Within transition-state theory on ωB97M-V//r2SCAN+rVV10, the ligand transfer F* + HBr → Br* + HF, which hands Br to a top Si atom (originally bonded to 3 O and 1 F) on a-SiO2 with an areal fluorine density of 4.1×10¹⁴ cm⁻² (1.45 nm^2 surface supercell) (remark: r2SCAN+rVV10 missed its lab check on barriers; one patch of a glass that a learned potential made; the surface is metastable, as it has a lower form) is found to have a common logarithm of the reaction frequency per free site in s⁻¹ at 150 °C, gas supplied at 1 Torr of -18.0, a common logarithm of the reaction frequency per free site in s⁻¹ at 250 °C, gas supplied at 1 Torr of -14.1, a common logarithm of the reaction frequency per free site in s⁻¹ at 350 °C, gas supplied at 1 Torr of -11.4, a lg(k/s⁻¹) at 150 °C, reactant already adsorbed of -12.8, a lg(k/s⁻¹) at 250 °C, reactant already adsorbed of -8.2 and a lg(k/s⁻¹) at 350 °C, reactant already adsorbed of -5.1.